Simulation summary

At the GGA-PBEsol level, the Vac_{Ba}[0] defect (4-fold site) in Ba5TaN4F2 (space group #38) (calculated in a cell of 36 atoms) shows a DOS within ~0.4 eV of E_F of 0.142 states/eV per atom.
At the MS-B86bl level, Li2InSbSe4 (space group #119) shows a ΔH_f of -0.68 eV/atom.
At the r2SCAN meta-GGA level, the Ta_{Mo} defect in beta-molybdenum digermanide (1 out of 9) shows a DOS within ~0.4 eV of E_F of 0.252 states/eV per atom.
According to HSE06 hybrid DFT, the palladium telluride Pd2Te3 (space group #167) has a computed E_g of 0.00 eV.
Experimentally, CeCu2In (Fm-3m) has an ordered moment of 0.1 μB (for Ce). At the HSE06 hybrid DFT level, L21 CeCu2In (remark: doubtful) shows a degree of spin polarisation around E_F of -3.35 % and a largest single-site spin moment (m_max) of 0.961 μB.
At the r2SCAN meta-GGA level, the Li_{Ag} defect (next to 3 Ag, 12 Au and 1 Sr) in SrAu8Ag3 intermetallic (space group #8) (1 out of 9) shows a lattice parameter a of 9.563 Å, a lattice parameter b of 5.515 Å, a lattice constant c of 9.637 Å, a doped-site bond distance d_avg, averaged over the 16 nearest neighbours of 3.273 Å and a relative change in volume per atom of 0.188 %.
According to r2SCAN meta-GGA, Sr4Zn intermetallic (space group #139) has a DOS within ~0.4 eV of E_F of 1.036 states/eV per atom, a G_Hill of 10.20 GPa, a VRH-averaged elastic modulus E of 25.21 GPa, an elastic stiffness c11 of 35.65 GPa, an elastic stiffness c12 of 1.69 GPa and an elastic stiffness c13 of 9.87 GPa.
According to GGA-PBEsol, the Ge_{In} defect (next to 4 Au, 3 Sb and 3 Sn) in gold indium tin antimonide Au4In3SnSb4 (space group #8) (1 out of 9) has a DOS within ~0.4 eV of E_F of 0.367 states/eV per atom.
According to SevenNet-l3i5 (machine-learned potential), MgZr3Rh4 intermetallic (space group #166) (remark: without LO-TO splitting) has a highest-frequency Γ mode without LO–TO splitting of 219 cm^-1.
According to DFT-LDA, Ti2Pt2InBi (space group Fdd2) has a computed largest energy gap near the Fermi level of 0.645 eV and a computed HOMO-LUMO gap of 0.645 eV.
At the rev-vdW-DF2 level, the (11-20) surface plane of gold antimonide Au2Sb (space group #194) (6.2 Å thick layer) (remark: doubtful: it includes the strain energy of another functional's geometry) shows a γ_surf of 0.92 J/m².
According to r²SCAN+rVV10, the cobalt aluminum germanide Co2AlGe (space group #123) has a DOS within ~0.4 eV of E_F of 0.473 states/eV per atom.
At the HSE06 hybrid DFT level, the O_{i}[0] defect in NiGaSn intermetallic (space group #216) (24-atom supercell, elemental reference states) (remark: doubtful: it includes the strain energy of another functional's geometry) shows an E_f of 1.96 eV.
According to DFT-LDA, BaNiGa2 intermetallic (space group #11) has a DOS within ~0.4 eV of E_F of 0.598 states/eV per atom.
At the HISS+SOC level, a slab model of the (10-10) surface of V2W intermetallic (~11 Å thick ({211} of the parent cubic lattice), outermost V replaced by Cr) shows a DOS within ~0.2 eV of E_F of 0.633 states/eV per atom.
At the r²SCAN+rVV10 level, Ir2Rh9Pt intermetallic (space group #123) shows a DOS within ~0.4 eV of E_F of 1.237 states/eV per atom.
According to GGA-PBEsol, the (110) surface plane of RhAuGa3 intermetallic (space group #12) (13.1 Å thick layer) has a DOS within ~0.2 eV of E_F of 0.356 states/eV per atom.
At the MACE-MPA-0 (machine-learned potential) level, Ba2IrRh3Ga10 (space group Cm) shows a S-wave velocity of the polycrystalline material of 1.869 km s⁻¹ and a Debye characteristic temperature from elastic data of 227.0 K.
At the HSE06 hybrid DFT level, a neutral In vacancy (next to 4 Te) in AgIn2Te3I (space group P1) (28-atom cell) shows a computed largest energy gap near the Fermi level of 1.005 eV.
According to PET-OMat-S (machine-learned potential), a Cs2PbCl2Br2(100) slab (space group #139) (8.4 Å thick layer) has a γ_surf of 0.11 J/m².
At the PET-MAD-S 1.6+D3(BJ) (machine-learned potential) level, Mg2BrI3 (space group Pm) shows a ΔH_f of -1.58 eV/atom.
At the r²SCAN+D3(BJ) level, a nanosheet of TaSn2SSe5 (space group #8) (2 ML) shows a DOS within ~0.2 eV of E_F of 0.180 states/eV per atom.
According to optB86b-vdW, ZnAuAg3 (space group Cm) has a DOS within ~0.4 eV of E_F of 0.278 states/eV per atom.
At the HSE06 hybrid DFT level, the Ta_{V} defect (site 2 of 3) in V5Al intermetallic (space group #12) (1 out of 20) shows a DOS within ~0.4 eV of E_F of 0.626 states/eV per atom.